Al2O9Sr3Ti (space group P-3m1) (+3% [0001] uniaxial strain, lateral dimensions fixed) was studied in r²SCAN, where its mean NN distance equals 2.083 Å, its shortest Sr–neighbor distance in the first coordination shell equals 2.711 Å and its distance from strontium to the furthest atom in its first coordination sphere equals 2.794 Å.
Within HSE06+D3, 2H-GaS (shear strain of +6.75% between the [11-20] and [1-100] directions) is found to have a mean NN distance of 2.306 Å, a shortest S–neighbor distance in the first coordination shell of 2.306 Å and a distance from sulfur to the furthest atom in its first coordination sphere of 2.350 Å.